Q: What does PET-MAD give for the (210) face of barium digermanide (Pnma, No. 62)?
A: The E_ads(H₂, molecular) (MLIP energies and geometries) is -0.10 eV.

Task: estimate the PET-MAD result for the (001) surface of Mn3Ni12Sb (P4/mmm).
Answer: E_ads(H₂, molecular) (MLIP energies and geometries) -0.18 eV

Task: estimate the PET-MAD result for the (111) face of Ni₄ScZn (F4̄3m, No. 216).
Answer: E_ads(H₂, molecular) (MLIP energies and geometries) -0.79 eV

Task: estimate the PET-MAD result for the (0001) surface of Ti3C2Sb (P63/mmc).
Answer: E_ads(H₂, molecular) (MLIP energies and geometries) -0.25 eV

Task: estimate the PET-MAD result for the (102) surface of ScZr3C3O (Amm2).
Answer: E_ads(H₂, molecular) (MLIP energies and geometries) -0.18 eV

Task: estimate the PET-MAD result for the (101̄0) face of NSiTi₂ (P6₃/mmc, No. 194).
Answer: E_ads(H₂, molecular) (MLIP energies and geometries) -0.30 eV

Task: estimate the PET-MAD result for the (001) face of NiSb₉Zr₅ (P4/n, No. 85).
Answer: E_ads(H₂, molecular) (MLIP energies and geometries) -0.20 eV